- LiAgAl2Te4 [I-4]: PBEsol second-order elastic constant C13 32.80 GPa, second-order elastic constant C33 50.39 GPa, second-order elastic constant C44 20.31 GPa, Poisson's ratio (Hill) 0.329, polycrystalline longitudinal sound velocity 3.499 km s⁻¹, aggregate shear-wave velocity VS 1.768 km s⁻¹
- AgCd2InO4 [I-42m]: r2SCAN lowest optical-branch frequency at the BZ center (negative for an imaginary mode) 42.02 1/cm
- In2AlN2As [P3m1], keeping the In2AlN2P lattice: r2SCAN nearest-neighbor distance averaged over all atoms 2.095 Å, mean bond length between the As site and its 4 nearest neighbours 2.452 Å
- AgMgZn4 [P-6]: MACE-MPA-0 (machine-learned potential) Debye temperature derived from elastic moduli 243.8 K
- GaAl2P2As [I-4m2]: r2SCAN cell volume per atom 21.2 Å³/atom
- CuAuZnPbSe4 [I-4]: PET-MAD-S 1.6 (machine-learned potential) (remark: without LO-TO splitting) highest phonon wavenumber at q = 0 (without LO–TO splitting) 202 1/cm
- HgScAu2Si2 [P-6m2]: OFR2 formation energy -0.33 eV/atom
- NaSr2LaSe4 [P2/m], biaxially strained by -1% in the (001) plane: r2SCAN (remark: without LO-TO splitting) highest phonon wavenumber at q = 0 (without LO–TO splitting) 182 1/cm
- Te4As3PI4 [P3m1]: rVV10 electron effective mass 1.16 m_e
- CsRbLiRhBr6 [P3m1], +3% biaxial strain in the (11-20) plane, other dimensions held: HSE06 calculated energy band gap 2.90 eV
- NaPt2S3 [R-3m], keeping the NaPt2Se3 lattice: GW (G₀W₀@HSE06) calculated energy band gap 2.27 eV
- BeZn2S3 [Imm2]: PBEsol static dielectric constant κ 8.6
- Fr2Rb2Cu3AgTe4 [Cm]: PBEsol orientationally averaged effective hole mass (harmonic average) 0.139 m_e, modulus of rigidity (Hill average) 17.75 GPa, Young's modulus (Voigt–Reuss–Hill average) 44.71 GPa, highest phonon frequency at q = 0 for the cell used in the calculation 191.4 1/cm, ΔE_mix vs. P-3m1 FrRbAg2Te2 and P-3m1 FrRbCu2Te2 9.330 meV atom⁻¹, Poisson's ratio (Hill) 0.260
- NbCr3 [Immm], on the lattice of VCr3: MACE-MPA-0 (machine-learned potential) lowest optical-branch frequency at the BZ center (negative for an imaginary mode) 196.2 1/cm
- Tl2Ga2AlSb5 [R3m]: PET-OMAD-S (machine-learned potential) formation energy 0.02 eV/atom
- MAX-phase Zr2InN, biaxially strained by +2% in the (11-20) plane: PET-OMAD-S (machine-learned potential) (remark: without LO-TO splitting) highest phonon wavenumber at q = 0 (without LO–TO splitting) 524 1/cm
- CuZr2N [R-3m]: LAK (remark: doubtful: it includes the strain energy of another functional's geometry) formation energy -0.87 eV/atom
- Ga2Al2TeSe5 [Cm]: MACE-MPA-0+D3(BJ) (machine-learned potential) cell volume per atom 23.8 Å³/atom
- B2 LuZn [Pm-3m]: rev-vdW-DF2 K0 70 GPa
- HfTi2SnC4 [P3m1]: BEEF-vdW (remark: without LO-TO splitting) highest phonon wavenumber at q = 0 (without LO–TO splitting) 676 1/cm
- ScCo3Al2 [P4/mmm]: SevenNet-0 (machine-learned potential) cell volume per atom 12.9 Å³/atom
- Ga5N2P2As [R3m]: HSEsol cell volume per atom 16.6 Å³/atom
- cubic Laves phase TiCo2, under +3.6% shear between [001] and [110]: r²SCAN+rVV10 electronic density of states near the Fermi level (within about 0.2 eV) 1.340 states/eV per atom
- MoCoRh5Ge [Pmmm]: PBEsol lowest optical-branch frequency at the BZ center (negative for an imaginary mode) 101.6 1/cm
- Ba3NiO4 [R-3c], -1.2% strain applied along the [11-20] axis: HSE06 lowest optical-branch frequency at the BZ center (negative for an imaginary mode) -687.4 1/cm
- CoSn2 [I4/mcm], -1.5% strain applied along the [110] axis: r2SCAN mean transverse normal strain 0.377 %
- Ag2Au3Zn [P4/mmm], keeping the Ag2Pd3Zn lattice: r2SCAN lowest optical-branch frequency at the BZ center (negative for an imaginary mode) 64.22 1/cm
- InGa6P7 [I-4m2], on the lattice of InGa6As7: r2SCAN calculated energy band gap 1.11 eV
- Hg2CuTi-type Ti2CoGa: SevenNet-l3i5 (machine-learned potential) cell volume per atom 14.2 Å³/atom
- K2Li4PSb [Pmm2]: r2SCAN cell volume per atom 24.7 Å³/atom
- NaYSeTe [I212121]: MN12-SX calculated energy band gap 2.86 eV
- TiAgSn [P6_3/mmc]: MACE-MPA-0 (machine-learned potential) (remark: without LO-TO splitting) highest phonon wavenumber at q = 0 (without LO–TO splitting) 187 1/cm